Calculated properties

substitutional I on one Si site 4.4 Å below the Si-terminated (112) surface of tetragonal MoSi₂ was studied in rev-vdW-DF2 (remark: this method missed its lab check on pure metals), where its substitution energy of I for Si (I referenced to gas-phase HI minus ½ H₂, Si to solid Si) equals 3.58 eV.